Compound  Space group  Method  Density [g/cm³]  E_hull (compound itself excluded from the hull) [meV per atom]  Cohesive energy of the solid [eV atom⁻¹]
WSiO5  #85  r²SCAN  5.77  25  6.43